rhombohedral Sn2BiS4 in R-3m; r2SCAN+rVV10; average Bader volume of Bi 21.9 Å³; average Bader volume of Sn 20.7 Å³; average Bader volume of S 27.3 Å³
rhombohedral RhV3Zr2 in R-3m; r2SCAN meta-GGA; average Bader volume of Zr 15.2 Å³; average Bader volume of V 15.0 Å³; average Bader volume of Rh 23.5 Å³